- Cmc21 Y3GaO6(110) on Pm-3m Sr3BiN(110): r2SCAN+rVV10 work of separation 1.31 J/m², shortest distance across 2.56 Å, interface dipole -0.515 eV
- P6_3/mmc Ti2GaC(0001) on top of C2/c Nb2O5(100): r2SCAN+rVV10 (remark: this method failed a lab check: work of separation) work of separation 4.66 J/m²
- Pm-3m FeCo(110) on top of P6_3/mmc MgMoN2(10-12): r2SCAN+rVV10 (remark: this method failed a lab check: work of separation) work of separation 3.21 J/m²
- Pnma HfSi(210) on top of Fm-3m Al(100): r2SCAN+rVV10 work of separation 2.21 J/m², shortest distance across 2.42 Å, contact potential -0.175 eV
- Fm-3m KBr(100) on Fm-3m PbTe(100): r2SCAN+rVV10 work of separation 0.396 J/m², shortest distance across 3.44 Å, interface dipole -0.887 eV
- Pnma LaYO3(100) on I-42d ZnSnAs2(110): r2SCAN+rVV10 work of separation 1.32 J/m², shortest distance across 1.97 Å, interface dipole -0.946 eV
- Fm-3m MgO(100) on top of R-3m RbLuO2(0001): r2SCAN+rVV10 work of separation 0.189 J/m², shortest distance across 3.64 Å, interface dipole 0.301 eV
- Pnma Ni2Si(100) on I-42d CuGaSe2(101): r2SCAN+rVV10 (remark: this method failed a lab check: work of separation) work of separation 1.65 J/m²